{"formula": "clean Cu(111)", "case": "reaction HfCpCl3 → Hf(C5H5)Cl2* + Cl* (HfCpCl3 = trichloro(cyclopentadienyl)hafnium) at a full inhibitor layer of acetylacetone (enol) (bound by Hacac → C5H7O2* + ½ H2; 2.7 per nm²), less one molecule per cell,, cell footprint 1.48 nm², gas pressure set to 10 Pa", "xc": "transition-state theory on rev-vdW-DF2//r2SCAN+rVV10", "remark": "not checked against measurements; the inhibitors move aside, over an unknown barrier; the product can fall back, so it assumes a further step that takes 1 s; with estimated vibrations", "log10 of the net turnover frequency in s⁻¹ at 150 °C, neglecting competing reactions": -6.0, "log10 of the net turnover frequency in s⁻¹ at 250 °C, neglecting competing reactions": -7.5, "log10 of the net turnover frequency in s⁻¹ at 350 °C, neglecting competing reactions": -8.5}
{"formula": "gaseous TaCl4(OH2)", "case": "name: aquatetrachlorotantalum", "xc": "ωB97M-V//ωB97X-D3(BJ)", "remark": "not checked against measurements", "adiabatic electron affinity [eV]": 1.75}
{"formula": "a 2-atom Rh cluster on bare Si(100), with buckled dimers (p(2×2))", "case": "lowest form found, including any reaction with the surface", "xc": "r2SCAN+rVV10", "remark": "this method missed its lab check; it reacts with the surface, and a lower structure may well be missing", "energy per atom relative to the bulk metal [eV]": 0.31, "mean adsorption energy per atom relative to free atoms (positive = exothermic) [eV]": 5.48}
{"formula": "As in place of one Cu atom 3.5 Å below the Al-terminated θ-CuAl2(001) surface", "xc": "r2SCAN+rVV10 on rescaled rev-vdW-DF2 geometries", "remark": "the same calculation in rev-vdW-DF2 missed its lab check on pure metals", "formation energy of substitutional As at the Cu site relative to AsH3(g) − 3/2 H2(g) and Cu(s) [eV]": 1.03}
{"formula": "ZnTe", "sg": "F-43m", "case": "Ge on Zn's site", "xc": "hybrid DFT (HSE06)", "free-to-bound emission linewidth at 300 K (electron capture in charge state +1) [eV]": 0.32}
{"formula": "gaseous MoO(OEt)", "case": "name: ethoxooxomolybdenum", "xc": "ωB97M-V//ωB97X-D3(BJ)", "remark": "the doublet is spin-contaminated, so the true gap may differ much", "E_elec(S = 1/2) − E_elec(S = 3/2) [eV]": 0.50}
{"formula": "the aqueous conversion of [Al(OH)3(H2O)2] (trigonal bipyramidal, singlet) to [Al(OH)3(H2O)] (tetrahedral, singlet)", "case": "balanced by liquid water", "xc": "PBE0-D3(BJ)/SMD//B3LYP-D4 with no outer waters", "remark": "not checked against measurements", "standard Gibbs free energy change at 25 °C [kJ mol⁻¹]": -7.1}
{"formula": "bare TiN(100)", "case": "RuO4 adsorbed on a full inhibitor layer of pyridine (bound by pyridine → C5H4N* + ½ H2; 4.5 per nm²), 1.78 nm² cell", "xc": "rev-vdW-DF2//r2SCAN+rVV10", "remark": "not checked against measurements; its electronic state is in doubt; the adsorbed precursor is ionized, so this holds only at about one per cell", "molecular adsorption energy (negative if bound) [eV]": -1.37}
{"formula": "*CH2CH2OH → *CHCH2OH + *H over Co(0001)", "xc": "optB88-vdW//rev-vdW-DF2", "remark": "not checked against measurements", "surface reaction energy ΔE, each adsorbate in its own cell [eV]": -0.12}
{"formula": "the reaction Rh(CH3C(O)CHC(CH2)O)(acac)* → Rh(acac)* + CH3C(O)CHC(CH2)O* on Rh(211)", "case": "acac: acetylacetonate", "xc": "harmonic transition-state theory on r2SCAN+rVV10//rev-vdW-DF2", "remark": "the same calculation in rev-vdW-DF2 missed its lab check on barriers; the slab's lower magnetic state isn't used", "log₁₀ of the forward rate constant kf (s⁻¹) at 200 °C": 2.5, "log₁₀ of the forward rate constant kf (s⁻¹) at 300 °C": 4.1, "log₁₀ of the forward rate constant kf (s⁻¹) at 400 °C": 5.3, "log10(k_rev/s⁻¹) at 300 °C, per site at unit coverages": 3.1}
{"formula": "an adlayer of SiH3 on Si-terminated PtSi(011) (axes b < a < c)", "case": "1.58 nm² cell", "xc": "RPBE//rev-vdW-DF2", "remark": "not checked against measurements; the surface itself rearranges; a forced packing, past saturation", "adlayer formation energy per adsorbate at 10.8/nm², with gaseous SiH4 and H2 as reference states [eV]": 0.83}
{"formula": "wurtzite GaN", "sg": "P63mc", "case": "Sn on Ga's site next to a vacancy of Ga, charge -1, spin 1/2, about C1 symmetry, nucleus: Ga with 4 N at 1.92 to 1.95 Å, 1.93 Å from the atom with the most spin", "xc": "r2SCAN on HSE06 geometries", "e²qQ/h for ⁶⁹Ga [MHz]": -13.7, "atomic spin population (Voronoi partitioning) [electrons]": -0.005}
{"formula": "amorphous HfO2 with an OH coverage of 6.7 nm⁻²", "case": "etch step *Hf + *OH + HF(g) → *Hf-F + H2O(g) (HF turning OH into H2O), surface unit cell of 1.19 nm²", "xc": "transition-state theory on rev-vdW-DF2//r2SCAN+rVV10", "remark": "not checked against measurements; one patch of a glass that a learned potential made; other bonds change too; the products lie above the transition state", "log10 of the rate constant (s⁻¹) from an intermediate at 25 °C": 9.2, "log10 of the rate constant (s⁻¹) from an intermediate at 250 °C": 10.9, "log10 of the rate constant (s⁻¹) from an intermediate at 600 °C": 11.8}
{"formula": "gas-phase reaction CrO2Br2 → CrO2Br + Br", "xc": "ωB97M(2)//PBE0-D3(BJ)", "bond dissociation enthalpy at 298 K [kJ mol⁻¹]": 300.2}
{"formula": "HCOOH adsorbed on the Ru(0001) surface", "xc": "rev-vdW-DF2", "shortest O–Ru bond length between adsorbate and surface [angstrom]": 2.17, "max. O-C bond length (adsorbate) [angstrom]": 1.31, "C–H bond distance in the adsorbate [angstrom]": 1.10, "O–H bond distance in the adsorbate [angstrom]": 1.02}
{"formula": "isolated silver adatom at a B step on Ag(111)", "xc": "transition-state theory on r2SCAN+rVV10", "remark": "this method missed its lab check on barriers; the prefactor is assumed, and may be tenfold off", "rate constant k(25 °C) per path for descent of the step by the exchange mechanism [s⁻¹]": 1.7e+09, "rate constant k(100 °C) per path for descent of the step by the exchange mechanism [s⁻¹]": 6.3e+09, "rate constant k(250 °C) per path for descent of the step by the exchange mechanism [s⁻¹]": 2.9e+10}
{"formula": "amorphous Al2O3 with 7.2 OH/nm²", "case": "reaction O-H* + MoO2Cl2 → O-MoO2Cl* + HCl at a full inhibitor layer of trichloro(propyl)silane (bound by Si(nPr)Cl3 + H* → SiC3H7Cl2* + HCl; 2.7 per nm²), less one molecule per cell,, cell footprint 1.11 nm², gas pressure set to 10 Pa", "xc": "transition-state theory on rev-vdW-DF2//r2SCAN+rVV10", "remark": "not checked against measurements; a higher saddle may lie on the way; one patch of a glass that a learned potential made; the slab has a lower form; with estimated vibrations", "Ea(from adsorbed state, 400 °C) in the Arrhenius rate law [eV]": 0.69, "base-10 logarithm of the unimolecular rate constant from the adsorbed state in s⁻¹ at 400 °C": 8.1, "common logarithm of the rate coefficient for the reverse process (per second) at 400 °C": 9.0, "log10 of the reactive sticking coefficient at 400 °C": -3.4}
{"formula": "gaseous HfI(NMe2)3", "case": "name: tris(dimethylamido)iodohafnium", "xc": "ωB97M-V//ωB97X-D3(BJ)", "remark": "not checked against measurements; the ion is at best metastable; a dipole-bound anion wouldn't show in this basis", "adiabatic electron affinity [eV]": -0.22}
{"formula": "β-gallia", "case": "O vacancy next to a C substitutional on O, charge-state-specific ground-state geometry", "xc": "hybrid DFT (HSE06)", "remark": "not checked against measurements", "change in defect formation energy at -1.5% volumetric strain under hydrostatic deformation, charge state 0 [meV]": 171, "change in defect formation energy at +1.5% volumetric strain under hydrostatic deformation, charge state 0 [meV]": -181, "change in defect formation energy at -2% biaxial strain in the (001) plane for charge state 0 [meV]": 289, "change in defect formation energy at +2% biaxial strain in the (001) plane for charge state 0 [meV]": -401, "ΔEf (q = 0) at -1% strain under uniaxial stress along [100] [meV]": 68, "ΔEf (q = 0) at +1% strain under uniaxial stress along [100] [meV]": -80}
{"formula": "amorphous indium gallium zinc oxide with an atomic ratio of In:Ga:Zn = 3:2:1", "case": "O atom (neighbours Ga at 1.83 Å (which has 4 O), Zn at 1.86 Å (4 O), In at 2.17 Å (6 O); 2.95 Å from the defect) at an O vacancy (charge 0; the missing O was bonded to 2 In and 1 Zn; nearest metals In at 1.6 Å, In at 2.3 Å, Ga at 2.8 Å, Zn at 2.9 Å and Ga at 3.4 Å)", "xc": "HSE06 on r2SCAN geometries", "remark": "such values missed their lab check; a learned potential made the glass", "¹⁷O QCC (C_Q) [MHz]": 4.91, "asymmetry parameter η of the electric field gradient tensor": 0.13}
{"formula": "CH2CNH_ad → CH2CN_ad + H_ad on δ-Ni2Si (100) (Ni-terminated, axes b < a < c)", "xc": "RPBE//rev-vdW-DF2", "activation barrier relative to the adsorbed reactant [eV]": 1.06, "ETS − E(gas-phase reactant) [eV]": -0.16}
{"formula": "amorphous indium gallium zinc oxide with an atomic ratio of In:Ga:Zn = 2:1:1", "case": "O atom (bonded to 2 In and 1 Ga; 3.70 Å from the defect) at interstitial H (charge +1; as a hydroxyl; nearest metals Ga at 2.4 Å, In at 2.7 Å, In at 2.8 Å, Ga at 2.9 Å and Zn at 3.0 Å)", "xc": "DFT (r2SCAN)", "remark": "not checked against measurements; a learned potential made the glass; without the cell's charged background, about 0.2 eV higher per unit of positive charge; with the core hole its sign may differ", "initial-state ΔBE(O 1s) vs. the O mean in the defect-free film [eV]": -0.02, "O 1s binding energy shift in the initial-state approximation, relative to the same atom without the defect [eV]": 0.01}
{"formula": "isolated neutral In–Ta atom pair", "case": "lowest-energy electronic solution found, vs. two non-interacting atoms", "xc": "scalar-relativistic LDA", "remark": "not checked against measurements", "two-body interaction energy at 0.4 Å separation [eV]": 7942.1, "two-body interaction energy at 0.45 Å separation [eV]": 5470.1, "two-body interaction energy at 0.5 Å separation [eV]": 3871.3, "two-body interaction energy at 0.6 Å separation [eV]": 2093.4, "two-body interaction energy at 0.7 Å separation [eV]": 1195.8, "two-body interaction energy at 0.8 Å separation [eV]": 699.4}
{"formula": "nitrogen interstitial in the subsurface region of Mo(110)", "case": "N coverage 10.7 atoms/nm² (6 per cell), most weakly bound atom at its most stable site 2.15–4.3 Å below the surface, the rest staying adsorbed", "xc": "BEEF-vdW on rescaled rev-vdW-DF2 geometries", "remark": "the same calculation in rev-vdW-DF2 missed its lab check on pure metals; a whole plane shifted sideways, so it may depend on the slab's size", "relative energy vs. surface N [eV]": 0.65}